First-principles data

Crystal  Space group  Functional  m_e* [m_e]
monoclinic CsRbLi₂Zn₂S₄  C2  PBEsol  0.28
rhombohedral Li₄BaSb₂  R3̄m  r²SCAN  0.41